Simulation summary

| crystal | case | theory | remark | infrared intensity (per cell, field normal to the surface) [km/mol] |
|---|---|---|---|---|
| α-cristobalite SiO2(101) surface with 4.9 single silanol groups per nm² | band of the bend of OH bonded to Si (mixed with the Si-O stretch of OH bonded to Si; 2 modes per cell) at the reacting site after the step O-H* + Si(nPr)Cl3 → O-SiCl3* + C3H8, 1.6 nm² surface cell | rev-vdW-DF2 | not checked against measurements; the product may have lower forms | 170 |